DFT results

- monoclinic hafnium oxide (P21/c, monoclinic), Ti-on-Hf substitution adjacent to a C-on-O substitution, charge -1, spin 1/2, on the O site with 4 Hf at a mean 2.20 Å, about C1 symmetry, nucleus: Ti with 6 O at 1.93 to 2.36 Å and 1 C at 1.98 Å, part of the defect, 1.98 Å from the atom with the most spin: r2SCAN on HSE06 geometries (remark: transition-metal guests' couplings missed their lab check; this charge is never the stable one; much of the isotropic part may be the PAW potential's error; the orbital term is left out, and may be large; in a test radical the isotropic part was over 25% off the all-electron value) isotropic part of the ⁴⁷Ti hyperfine tensor 4.89 MHz
- rutile TiO2 (P42/mnm), Co on Ti's site, charge -1, spin 2, about D2h symmetry, nucleus: Ti with 6 O at 1.90 to 1.99 Å, 2.93 Å from the atom with the most spin, mean of 2 alike: hybrid DFT (HSE06) (remark: hardly checked against measurements for such a metal; the ground state is unsure) isotropic part of the ⁴⁷Ti hyperfine tensor 0.39 MHz, dipolar hyperfine constant T for ⁴⁷Ti (A∥ = a_iso + 2T) -0.15 MHz
- cubic MgO (magnesium oxide) (Fm-3m, cubic), O vacancy adjacent to a Ti-on-Mg substitution, charge -1, spin 3/2, about C4v symmetry, nucleus: Ti with 5 O at 2.23 to 2.36 Å, part of the defect and with the most spin: PBEsol on HSE06 geometries (remark: transition-metal guests' couplings missed their lab check; not a gapped ground state in this method; much of the isotropic part may be the PAW potential's error; the orbital term is left out, and may be large) isotropic part of the ⁴⁷Ti hyperfine tensor 15.0 MHz
- 2H-aluminum nitride, Ti-on-Al substitution adjacent to a Ga-on-Al substitution, charge 0, spin 1/2, about C1 symmetry, nucleus: Ti with 4 N at 1.96 to 2.05 Å, part of the defect and with the most spin: PBEsol on HSE06 geometries (remark: transition-metal guests' couplings missed their lab check; much of the isotropic part may be the PAW potential's error; the orbital term is left out, and may be large) isotropic part of the ⁴⁷Ti hyperfine tensor 26.6 MHz